Simulation summary

[hybrid DFT (HSE06)] beta-silicon nitride (space group P6_3/m, no. 176), Ti incorporated on the Si sublattice, charge -1, spin 1/2, about Cs symmetry, nucleus: Si with 4 N at 1.67 to 1.74 Å, 2.99 Å from the atom with the most spin, mean of 2 alike (remark: the isotropic part lacks core polarization): ²⁹Si A-tensor principal component of least magnitude = -28.9 MHz, median-magnitude eigenvalue of A(²⁹Si) = -29.3 MHz, largest-magnitude principal value of the ²⁹Si hyperfine tensor = -34.3 MHz
[r2SCAN with semicore states] a-InGaZnO (In:Ga:Zn = 4:2:3), O atom (bonded to 2 In, 1 Ga and 1 Zn at 1.90 to 2.30 Å), no defects, quench #5 (remark: such values missed their lab check; a learned potential made the glass): ¹⁷O NMR quadrupolar coupling parameter C_Q = -2.35 MHz
[LC-ωPBE-D3(BJ)/SMD//B3LYP-D4 with no outer waters] the aqueous equilibrium [GaCl5]²⁻ + Cl⁻ ⇌ [GaCl6]³⁻ (remark: the same calculation in ωB97M-V/SMD missed its lab check; the method's mean absolute error on like measurements is 8.8 log units): log stability constant (log₁₀ K) at 25 °C = -11.3
[HSE06 on r2SCAN geometries] amorphous phase of InGaZnO4 (3 K/ps quench), In atom (neighbours O at 2.13, 2.14, 2.21, 2.23 and 2.30 Å; nearest metal Zn at 2.90 Å; 2.03 Å from the defect) with the most spin in its sphere at an O vacancy (charge +1; the missing O was bonded to 2 In, 1 Ga and 1 Zn; nearest metals Zn at 1.8 Å, In at 2.0 Å, Ga at 2.1 Å, In at 3.1 Å and Ga at 3.6 Å) (remark: not checked against measurements; a learned potential made the glass; it may ionize in a larger cell; this method's Ga and In couplings were 30 to 70% too small in two measured radicals; the isotropic part lacks core polarization; this form is never the stable one in HSE06): isotropic part of the ¹¹⁵In hyperfine tensor = 2690 MHz, principal hyperfine parameter Aii of ¹¹⁵In (smallest in magnitude) = 2608 MHz, principal hyperfine parameter Aii of ¹¹⁵In (second largest in magnitude) = 2612 MHz, principal ¹¹⁵In hyperfine coupling constant of greatest magnitude = 2851 MHz
[r2SCAN+rVV10 + harmonic transition-state theory on rescaled rev-vdW-DF2 geometries and vibrations] nitrogen outdiffusion at the iridium (111) surface, least tightly bound of 3 adsorbed N per cell (5.2 per nm²), returning to its most stable surface site from its most stable site up to 2.15 Å below, with the others kept on the surface (remark: not checked against measurements): common logarithm of the first-order rate constant (s⁻¹) at 200 °C = 7.2, common logarithm of the first-order rate constant (s⁻¹) at 300 °C = 8.2, common logarithm of the first-order rate constant (s⁻¹) at 400 °C = 9.0
[B2GP-PLYP-D3(BJ)//ωB97X-D3(BJ)] the gas-phase dissociative electron attachment e⁻ + ZnH(SH) → Zn(SH)⁻ + H (remark: not checked against measurements): 0 K thermochemical threshold energy = 1.52 eV
[DD-r2SCAN] tetragonal zirconium silicate (space group I4_1/amd, no. 141), N incorporated on the O sublattice, energetically preferred configuration in each charge state (remark: the supercell may bias an open shell's anisotropy; not checked against measurements): dE_f/dε for biaxial strain in the (001) plane, tension positive, q = 0 = -47 meV/%, lowest slope of formation energy vs. tensile strain among defect orientations, uniaxial stress along [100], charge 0 = -48 meV/%, dE_f/dε for uniaxial stress ∥ [100] (ε > 0 in tension, q = 0, max. over orientations) = 4 meV/%
[DFT (r2SCAN)] Σ13 (431)[-111] symmetric tilt grain boundary in CsCl-type RhAl (remark: not checked against measurements): EGB = 1.542 J m⁻², ΔV/A = 0.35 angstrom
[DD-PBE0 on HSE06 geometries] wurtzite aluminum nitride, Si incorporated on the N sublattice, charge +1, spin 1, about Cs symmetry, nucleus: Al with 4 N at 1.86 to 2.27 Å and 1 Si at 2.41 Å, 2.41 Å from the atom with the most spin (remark: the isotropic part lacks core polarization): ²⁷Al isotropic hyperfine coupling constant = -7.09 MHz, ²⁷Al dipolar hyperfine coupling b (A∥ = a_iso + 2b) = 7.06 MHz
[PBE0-D3(BJ)//ωB97X-D3(BJ)] gas-phase dissociative ionization e⁻ + benzotriazole → C6H4N3⁺ (SMILES c1ccc2c(c1)[N]N=N2) + H + 2 e⁻ (remark: a ground state's spin is unsure): 0 K thermochemical threshold energy = 13.66 eV
[rev-vdW-DF2] Cu(hfac)2 adsorbed on Al-terminated θ-CuAl2(001), hfac: hexafluoroacetylacetonate: longest O–C bond in the adsorbed species = 1.49 angstrom, maximum C-C bond length within the adsorbate = 1.53 angstrom, longest C–F bond in the adsorbed species = 1.41 angstrom
[PBE0-D3(BJ)//ωB97X-D3(BJ)] the gas-phase ion-pair formation e⁻ + ZnF(NH2) → Zn(NH2)⁺ + F⁻ + e⁻ (remark: not checked against measurements): 0 K thermochemical threshold energy = 10.02 eV